First-principles data

[Ni(SO4)2(H2O)4]²⁻(aq), octahedral, triplet, ligand bound by 2 sulfuryl O; ligand, in any protonation state: sulfate by B3LYP-D4/C-PCM with no outer waters => bond length from Ni to the ligand's sulfuryl O 2.081 Å, shortest nickel–water bond length 2.101 Å, maximum Ni–O(water) bond length 2.108 Å
[Ni(HSO4)(H2O)5]⁺ cation in water, octahedral, triplet, ligand bound by 1 sulfuryl O, protonated at sulfuryl O; ligand, in any protonation state: sulfate by B3LYP-D4/C-PCM with no outer waters => bond length from Ni to the ligand's sulfuryl O 2.091 Å, shortest nickel–water bond length 2.071 Å, maximum Ni–O(water) bond length 2.124 Å